Calculated properties

the aqueous equilibrium [Ru(C5H7O2)(H2O)4]²⁺ ⇌ [Ru(C5H7O2)(OH)(H2O)3]⁺ + H⁺, ligand, in any protonation state: acetylacetonate
functional: LC-ωPBE-D3(BJ)/SMD//B3LYP-D4 with no outer waters and a literature proton hydration energy
remark: the same calculation in ωB97M-V/SMD missed its lab check; the method's mean absolute error on like measurements is 4.1 log units
pKa value at 25 °C: 2.9

IrAl(110) slab with Al/Ir termination and a CN adsorbate layer, 1.02 nm² of surface per periodic cell
functional: RPBE//rev-vdW-DF2
remark: not checked against measurements
Ē_f per adsorbate (θ = 7.8 nm⁻², zero of energy: CH4(g), NH3(g), H2(g)): 2.92 eV
Ē_f per adsorbate (θ = 11.7 nm⁻², zero of energy: CH4(g), NH3(g), H2(g)): 3.55 eV

reconstructed bare β-Si3N4(0001) after substitution of F for N (0.7 N sites per nm², 3 F per site), simulation cell with a 1.50 nm² cross-section parallel to the surface
functional: r2SCAN+rVV10
remark: a rebuilt layer, which a real surface needn't reach; from a provisional projection
mean F-Si ICOHP for added F bonded to 1 Si: -8.98 eV
mean ICOBI per F–Si bond, added F with 1 Si neighbours: 0.68

In-on-Li substitutional defect at the 180° ferroelectric domain wall parallel to (11-20) in R3c LiNbO3, Y-type wall, q = +2, defect at (0.25, 0.25, 0.25) in the rhombohedral cell of the paraelectric parent, 82 Å² of wall per defect
functional: HSE06 on r2SCAN+rVV10 geometries
remark: not checked against measurements; uncorrected for its images' field, which can attract the wall
activation energy for the domain wall to step through the defect (easier direction): 0.412 eV
domain-wall step barrier through the defect, harder direction: 0.433 eV
overall activation energy for the domain wall to cross the defect, easier direction: 0.543 eV
overall barrier to wall passage through the defect, higher-barrier direction: 0.548 eV

a-InGaZnO4 cooled at a rate of 270 × 10¹² K/s, O atom (bonded to 3 Ga; 2.60 Å from the defect) at interstitial H (charge -1; as a hydroxyl; nearest metals Ga at 2.5 Å, Ga at 2.6 Å, Zn at 2.6 Å, Ga at 2.8 Å and Zn at 2.9 Å)
functional: r²SCAN
remark: such values missed their lab check; a learned potential made the glass; it may ionize in a larger cell; metals trap two of the electrons, and in HSE06 such forms are almost never as stable as charge +1
oxygen-17 quadrupolar coupling C_Q: 4.70 MHz
quadrupole asymmetry parameter η: 0.36

amorphous SiO2 with 4.1×10¹⁴ OH/cm², bis(cyclopentadienyl)cobalt adsorbed on a full inhibitor layer of (dimethylamino)trimethylsilane (bound by SiMe3(NMe2) + H* → SiC3H9* + C2H7N; 2.8 per nm²), cell footprint 1.45 nm²
functional: r2SCAN+rVV10
remark: one patch of a glass that a learned potential made; the slab has a lower form
closest H···H contact between the adsorbed molecule and the inhibitor layer: 2.19 Å
elevation of the precursor's Co above the highest non-hydrogen atom of the undisturbed layer: 1.5 Å
sum of the Bader net atomic charges over the adsorbed molecule: 0.01 e

C54 TiSi2 (space group Fddd), averaged over orientations, single crystal with fully diffuse surfaces, with a the shortest axis and c the longest
functional: PBEsol + a Boltzmann size-effect model
remark: not checked against measurements; its bulk resistivity comes from a calculation that missed its lab check
ρ_film (5 nm, 295 K): 22.6 μΩ-cm
ρ_film (10 nm, 295 K): 16.8 μΩ-cm
ρ_film (20 nm, 295 K): 13.7 μΩ-cm
ρ_film (50 nm, 295 K): 11.8 μΩ-cm

free-standing Hf0.5Zr0.5O2 slab (parent phase: polar orthorhombic Pca21, orientation: (100), cation layers: 6), polar axis: c, ordering: alternate Hf and Zr planes, adsorbate loading per face: 3 H2O per 26 Å²
functional: HSE06 on r2SCAN+rVV10 geometries
remark: not checked against measurements; some molecules are loosely bound and turn easily; sensitive to the arrangement of H; the k-mesh can miss a band edge
χ (bulk CBM, P⁺ surface): 0.38 eV
χ (bulk CBM, P⁻ surface): 1.71 eV